## PtPd2In in P4/mmm
DFT (PBEsol) results
remark: without LO-TO splitting
top zone-centre optical mode: 200 cm⁻¹